Computed values

| crystal | space group | system | measured | functional | remark | result |
|---|---|---|---|---|---|---|
| NiV2F12 | P-1, no. 2 | two-dimensional crystal, 1L | - | rVV10 | - | net spin moment 0.1 μB/atom |
| Mg2HgZn2Se5 (11-20) surface | R3m, no. 160 | 4.1 Å thick film | - | DFT-HSE06 | - | calculated smallest direct gap 3.088 eV |
| Ti2InAl (110) surface | P4/mmm, no. 123 | 6.1 Å thick film | - | v2-sregTM | - | mean density of states in a window of roughly ±0.2 eV centred on E_F 1.219 states/eV per atom |
| B4PAs2Sb | Cm | (010) surface, 3.4 Å film | - | HISS+SOC | - | electron affinity χ 3.9 eV |
| B8 BaO | - | tungsten incorporated on the barium sublattice, 1 out of 18 | undoped BaO (rocksalt, Fm-3m): band gap = 4.0 eV | DFT-HSE06 | doubtful: the moment doesn't fit the electron count, so bands are partly filled on this k-mesh | calculated largest energy gap near the Fermi level 2.369 eV; calculated energy gap between occupied and unoccupied states 0.000 eV; total magnetic moment per cell 2.75 Bohr magnetons; maximum site-projected spin moment 1.341 Bohr magnetons |
| Cs2VF4 (100) surface | I4/mmm, no. 139 | 4.2 Å thick film | - | DFT-HSE06 | not the ground state | calculated E_g 1.9 eV |
| Nb2WRuO8 (010) surface | Cmmm, no. 65 | 6.9 Å thick film | - | DFT (LDA) | doubtful: it includes the strain energy of another functional's geometry | specific surface energy 1.5 J m⁻² |
| ScRhPtIn | I-4m2, no. 119 | - | - | r2SCAN+D3(BJ)-ATM | doubtful: it includes the strain energy of another functional's geometry | formation energy from the elements -1.0 eV atom⁻¹ |